## α-cristobalite SiO2(101) with 4.9 single silanols per nm², those unreacted O-H bonds that were held in place (4 per cell) around the step O-H* + SiMe3(NEt2) → O-SiMe2(NEt2)* + CH4, 1.6 nm² cell
finite-field PBEsol results
remark: not checked against measurements; each bond is taken as a local mode
total IR int. of their str. modes (before step, out-of-plane E-field): 24 km/mol

## hydroxyl-terminated α-Al2O3(0001) (15.3 μ-OH/nm²), those unreacted O-H bonds that were held in place (17 per cell) around the step O-H* + SiPh(OMe)3 → O-SiPh(OMe)2* + MeOH, A_cell = 1.4 nm²
finite-field PBEsol results
remark: not checked against measurements; each bond is taken as a local mode
total IR int. of their str. modes (before step, out-of-plane E-field): 85 km/mol

## Si(110) covered with hydrogen except at the reacting site, those unreacted Si-H bonds that were held in place (9 per cell) around the step GeH3* → GeH* + H2(g) (at two bonded surface atoms (Ge-GeH3 and Ge-H)), A_cell = 1.3 nm²
finite-field PBEsol results
remark: not checked against measurements; the product may have lower forms; each bond is taken as a local mode
total infrared stretching intensity after the reaction step, polarised perpendicular to the surface: 45 km/mol

## β-Si3N4(0001) with surface densities of 6.0 nm⁻² for NH2 and 6.0 nm⁻² for NH, those unreacted N-H bonds that were held in place (23 per cell) around the step N-H* + SiHCl3 → N-SiHCl2* + HCl, A_cell = 1.5 nm²
finite-field PBEsol results
remark: not checked against measurements; the product may have lower forms; each bond is taken as a local mode
total infrared stretching intensity after the reaction step, polarised perpendicular to the surface: 201 km/mol

## hydroxylated (-111) face of monoclinic-phase HfO2 with singly coordinated OH at 2.3 nm⁻² and bridging OH at 2.3 nm⁻², those unreacted O-H bonds that were held in place (4 per cell) around the step O-MoF5* + H2O → O-MoF4(OH)* + HF (earlier: MoF6 binds at O-H and loses F as HF), A_cell = 1.3 nm²
finite-field PBEsol results
remark: not checked against measurements; other bonds also changed, which the equation doesn't show; each bond is taken as a local mode
total IR int. of their str. modes (before step, out-of-plane E-field): 56 km/mol

## H-terminated Si0.5Ge0.5(100)-(2×1) (one H per dimer atom), those unreacted Ge-H bonds that were held in place (4 per cell) around the step Si-H* + SiMe3(NMe2) → Si-SiMe3* + HNMe2, A_cell = 1.2 nm²
finite-field PBEsol results
remark: not checked against measurements; one random arrangement of the alloy; the product may have lower forms; each bond is taken as a local mode
total infrared stretching intensity after the reaction step, polarised perpendicular to the surface: 84 km/mol

## hydroxylated (0001) surface of hexagonal La2O3 with 10.0 OH groups per square nanometer, those unreacted O-H bonds that were held in place (4 per cell) around the step O-H* + HfCl4 → O-HfCl3* + HCl, A_cell = 1.2 nm²
finite-field PBEsol results
remark: not checked against measurements; one of several forms of this termination; each bond is taken as a local mode
total IR int. of their str. modes (before step, out-of-plane E-field): 34 km/mol